Formula	Space group	Functional	Sliding energy barrier [meV/Å^2]	Sliding energy barrier (higher value if there are two interlayer gaps) [meV/Å^2]
Ta2CSeS	P321	r2SCAN+rVV10	0.16	0.17
hexagonal gallium monosulfide	P-62c	rev-vdW-DF2	0.31	0.31